Computed values

Task: estimate the DFT (r2SCAN) result for Rh2WGa in P4/mmm, #123.
Answer: resistivity times mean free path along worst axis 12.7 ×10⁻¹⁶ Ω m²

Task: estimate the DFT (r2SCAN) result for Ca2ScHfO6 in P2_1/c, #14.
Answer: resistivity times mean free path along worst axis 55.0 ×10⁻¹⁶ Ω m² and spin polarisation of current -100 %

Task: estimate the DFT (r2SCAN) result for Y2MgCu3Ga4 in P-4m2, #115.
Answer: resistivity times mean free path along worst axis 17.0 ×10⁻¹⁶ Ω m²

Task: estimate the DFT (r2SCAN) result for Hf6FeZn2 in P-62m, #189.
Answer: resistivity times mean free path along worst axis 28.4 ×10⁻¹⁶ Ω m²

Q: What does DFT (r2SCAN) give for V3Ru in Cmcm, #63?
A: The resistivity times mean free path along worst axis is 13.1 ×10⁻¹⁶ Ω m².

Task: estimate the DFT (r2SCAN) result for HfTa5Mo6 in Immm, #71.
Answer: resistivity times mean free path along worst axis 7.97 ×10⁻¹⁶ Ω m²

Task: estimate the DFT (r2SCAN) result for Eu3Rh4Al12 in P63/mmc.
Answer: resistivity times mean free path along worst axis 78.6 ×10⁻¹⁶ Ω m² and spin polarisation of current -29 %

Q: What does DFT (r2SCAN) give for TiNiRhGe in I-4m2, #119?
A: The resistivity times mean free path along worst axis is 83.6 ×10⁻¹⁶ Ω m² and the spin polarisation of current is -36 %.

Task: estimate the DFT (r2SCAN) result for Ti4Mn in I4/m.
Answer: resistivity times mean free path along worst axis 16.8 ×10⁻¹⁶ Ω m²

Q: What does DFT (r2SCAN) give for InTiS2 in R-3m, #166?
A: The resistivity times mean free path along worst axis is 42.7 ×10⁻¹⁶ Ω m².

Q: What does DFT (r2SCAN) give for Ti2NbPtN in P4/mmm, #123?
A: The resistivity times mean free path along worst axis is 17.0 ×10⁻¹⁶ Ω m² and the spin polarisation of current is -9 %.

Task: estimate the DFT (r2SCAN) result for ScZr9Al2 in P4/mmm, #123.
Answer: resistivity times mean free path along worst axis 27.5 ×10⁻¹⁶ Ω m²

Q: What does DFT (r2SCAN) give for Pd8In2Te in P4/mmm, #123?
A: The resistivity times mean free path along worst axis is 31.8 ×10⁻¹⁶ Ω m².

Q: What does DFT (r2SCAN) give for HfZr4N5 in I4/m?
A: The resistivity times mean free path along worst axis is 8.89 ×10⁻¹⁶ Ω m².

Task: estimate the DFT (r2SCAN) result for Ta5Nb5Ir2 in C2/m, #12.
Answer: resistivity times mean free path along worst axis 15.9 ×10⁻¹⁶ Ω m²

Task: estimate the DFT (r2SCAN) result for Ca2PtCu in Amm2, #38.
Answer: resistivity times mean free path along worst axis 33.6 ×10⁻¹⁶ Ω m²

Q: What does DFT (r2SCAN) give for Sc3Cu4Ga4 in Immm, #71?
A: The resistivity times mean free path along worst axis is 15.7 ×10⁻¹⁶ Ω m².

Task: estimate the DFT (r2SCAN) result for Sc2Pt4AlGe in Amm2, #38.
Answer: resistivity times mean free path along worst axis 47.1 ×10⁻¹⁶ Ω m²

Task: estimate the r²SCAN+rVV10 result for CuP2Se6 in C2/c.
Answer: resistivity times mean free path along worst axis 112 ×10⁻¹⁶ Ω m²

Q: What does DFT (r2SCAN) give for Ba2Au2SnP in P-6m2?
A: The resistivity times mean free path along worst axis is 365 ×10⁻¹⁶ Ω m².

Q: What does DFT (r2SCAN) give for Y2MgZn in P4/mmm?
A: The resistivity times mean free path along worst axis is 20.7 ×10⁻¹⁶ Ω m² and the spin polarisation of current is -7 %.

Q: What does DFT (r2SCAN) give for HfAuZn in P6_3/mmc, #194?
A: The resistivity times mean free path along worst axis is 19.9 ×10⁻¹⁶ Ω m².

Q: What does DFT (r2SCAN) give for Y2MgAu4Al3 in P-4m2, #115?
A: The resistivity times mean free path along worst axis is 20.8 ×10⁻¹⁶ Ω m².

Task: estimate the DFT (r2SCAN) result for UPdGa5 in P4/mmm, #123.
Answer: resistivity times mean free path along worst axis 30.6 ×10⁻¹⁶ Ω m²